{"compound": "Ti4Ta2Al3N3", "space_group": "C2/c", "method": "DFT (r2SCAN)", "formation enthalpy [eV per atom]": -1.13}